Formula & Space group & Method & Absorption cross section per unit volume of a small sphere in water from 400 to 700 nm [μm²/μm³] & Absorption cross section per unit volume of a small sphere in water from 700 to 1350 nm [μm²/μm³] \\
\hline
Au5In2Ge & P1 & DFT (r2SCAN) & 12 & 2.2 \\
RhTi$_3$S$_6$ (rhodium titanium sulfide) & R$\bar{3}$, No. 148 & DFT (r2SCAN) & 17 & 9.2 \\
LaPd9Zn3 & C2/m & DFT (r2SCAN) & 16 & 5.6 \\
intermetallic Sc$_3$Pd$_2$ & P4/mbm, No. 127 & DFT (r2SCAN) & 23 & 5.4 \\
intermetallic SrLaRh & R$\bar{3}$m, No. 166 & r²SCAN+rVV10 & 20 & 7.7 \\
ErNi2Ge2 & I4/mmm, no. 139 & DFT (r2SCAN) & 20 & 8.0 \\
Sr$_2$Cu$_3$Si$_2$ (strontium copper silicide) & C2/m, No. 12 & DFT (r2SCAN) & 20 & 7.4 \\
intermetallic Pd$_3$AgZn & C2/m, No. 12 & DFT (r2SCAN) & 21 & 5.4 \\
Ca$_6$Mg$_2$N (calcium magnesium nitride) & Fm$\bar{3}$m, No. 225 & DFT (r2SCAN) & 43 & 8.8 \\
ZrNiC (zirconium nickel carbide) & P$\bar{6}$2m, No. 189 & DFT (r2SCAN) & 11 & 5.2 \\
tin ditelluride & P6$_3$mc, No. 186 & r²SCAN+rVV10 & 15 & 4.5 \\
intermetallic Mg$_2$CuGa & Cmcm, No. 63 & DFT (r2SCAN) & 11 & 3.0 \\
intermetallic Hf$_3$Pd$_2$Ga$_4$ & C2/m, No. 12 & DFT (r2SCAN) & 14 & 5.1 \\
intermetallic BaZn$_3$Al$_4$ & P4/mmm, No. 123 & DFT (r2SCAN) & 10 & 5.7 \\
intermetallic YRhAg$_2$ & P4/mmm, No. 123 & DFT (r2SCAN) & 13 & 3.1 \\
IrPtB (iridium platinum boride) & P2$_1$/m, No. 11 & DFT (r2SCAN) & 19 & 3.4 \\
intermetallic Ba$_2$Au$_5$Ga$_5$ & Amm2, No. 38 & DFT (r2SCAN) & 15 & 4.3 \\
intermetallic Ni$_3$Zn$_2$Ga$_2$ & R$\bar{3}$m, No. 166 & DFT (r2SCAN) & 24 & 4.2 \\
Ca2Zn3Ga2 & C2/m & DFT (r2SCAN) & 17 & 4.7 \\
La4P3Se & Cmmm & r²SCAN+rVV10 & 9.6 & 9.2 \\
intermetallic Nb$_3$VW$_4$ & P4/mmm, No. 123 & DFT (r2SCAN) & 12 & 4.2 \\
Sr$_2$Pt$_3$Al$_4$Si (strontium platinum aluminum silicide) & P$\bar{4}$m2, No. 115 & DFT (r2SCAN) & 26 & 4.8 \\
SrY$_5$Se$_6$ (strontium yttrium selenide) & C2/m, No. 12 & r²SCAN+rVV10 & 46 & 7.5 \\
intermetallic SrPdZnGa$_2$ & I$\bar{4}$m2, No. 119 & DFT (r2SCAN) & 27 & 5.6 \\
intermetallic LaScPt$_2$Ga & I$\bar{4}$m2, No. 119 & DFT (r2SCAN) & 19 & 6.5 \\
Mn$_2$VGe (manganese vanadium germanide) & Fm$\bar{3}$m, No. 225 & DFT (r2SCAN) & 10 & 2.7 \\
Sc$_2$Si (scandium silicide) & P$\bar{6}$2m, No. 189 & DFT (r2SCAN) & 15 & 4.5 \\
AuSn4 & I41/a & DFT (r2SCAN) & 8.5 & 1.9 \\
BaAg$_6$Si$_2$ (barium silver silicide) & P4/mmm, No. 123 & DFT (r2SCAN) & 21 & 6.7 \\
Ag$_2$MgAlSe$_4$ (silver magnesium aluminum selenide) & I$\bar{4}$, No. 82 & r²SCAN+rVV10 & 3.3 & 12 \\
Y$_2$Cu$_4$GaGe$_3$ (yttrium copper gallium germanide) & P$\bar{4}$m2, No. 115 & DFT (r2SCAN) & 16 & 7.5 \\
intermetallic Ni$_3$RhPt$_2$ & P4/mmm, No. 123 & DFT (r2SCAN) & 12 & 3.0 \\